DFT results

According to PET-OMat-S (machine-learned potential), orthorhombic Al2CuRu (space group Amm2) ((001) biaxial strain, ε_∥ = -3%, ε_⊥ = 0) has an energy relative to the unstrained cell of 28.56 meV/atom and a mean in-plane stress, positive in tension of -12.17 GPa.

According to HSE06 hybrid DFT, rhombohedral ordered Ge0.7Si0.3 (space group R3m) (ε = +4.5% along [0001], all other strain components zero) (remark: doubtful: the step to a band edge, which was taken from another method's bands, may not hold here) has a calculated smallest direct gap of 0.610 eV.